Simulation summary

Crystal & Method & Activation energy for hole capture [eV] \\
\hline
Al$_{4}$Ga$_{26}$In$_{6}$N$_{36}$ doped with barium & HSE06 configuration-coordinate curves (equal parabolas), with PBE+U band edges corrected to HSE06 & 0.252 \\
Al$_{12}$Ga$_{18}$In$_{6}$N$_{36}$ doped with mercury & HSE06 configuration-coordinate curves (equal parabolas), with PBE+U band edges corrected to HSE06 & 0.435 \\